RPBE predicts that IrAl (CsCl-type), defect-free bulk (pulled perpendicular to (112) at 0 K, transverse strains and shear held at zero, in the smallest cell, which rules out slip) (remark: not checked against measurements) has a theoretical strength σth (maximum normal stress in tension) of 29.7 GPa.
RPBE gives an ordered alloy with Al on 1 of 16 W sites in W in Im-3m (neutral W15Al cell of symmetry Pm-3m, in tension along [100], other stresses relaxed) (remark: not checked against measurements; earlier instabilities weren't tested) an ideal tensile strength (first maximum of the true stress) of 23.5 GPa, an ε_eng at peak tensile stress of 13.9 % and a relative change in ideal tensile strength (ITS) compared with the undoped material of -14.4 %.
RPBE predicts that the Σ3 (111)[1-10] symmetric tilt grain boundary in fluorite NiSi2 (pulled along its normal at 0 K with the lateral lattice held, 30-site bicrystal 3.8 Å across at its narrowest with boundaries 16 Å apart, 450 eV cutoff) (remark: not checked against measurements; usually a few % past an instability) has a theoretical strength σth (maximum normal stress in tension) of 11.5 GPa.
DFT (PBEsol) gives Ru in Fm-3m (under a constant hydrostatic tension of 2 GPa, in tension along [100], other stresses relaxed, stress and strain counted from the hydrostatic state) (remark: not checked against measurements; in r2SCAN an instability sets in before the peak) an ideal tensile strength (first maximum of the true stress) of 50.3 GPa and an ε_eng at peak tensile stress of 22.5 %.
RPBE predicts that indium oxide (In2O3) in #206 (bixbyite-type, [111] tensile loading, all other stress components relaxed) (remark: the same calculation in r2SCAN missed its lab check; earlier instabilities weren't tested) has an ideal tensile strength (first maximum of the true stress) of 9.89 GPa.
RPBE gives molybdenum silicide (Mo5Si3) in #140 (W5Si3-type phase, stretched in the [110] direction under uniaxial stress conditions) (remark: the same calculation in r2SCAN missed its lab check; in r2SCAN an instability sets in before the peak) an ideal tensile strength (first maximum of the true stress) of 25.5 GPa.
DFT (PBEsol) predicts that nickel silicide (Ni3Si) in #221 (Cu3Au-type (L1_2), tensile loading in the [110] direction, zero transverse and shear stresses) (remark: the same calculation in r2SCAN missed its lab check; in r2SCAN an instability sets in before the peak) has an ideal tensile strength (first maximum of the true stress) of 15.4 GPa.
DFT (PBEsol) gives magnesium aluminum oxide (MgAl2O4) in #227 (spinel-type structure, tensile loading in the [110] direction, remaining stresses relaxed to zero) (remark: the same calculation in r2SCAN missed its lab check; in r2SCAN an instability sets in before the peak) an ideal tensile strength (first maximum of the true stress) of 30.5 GPa.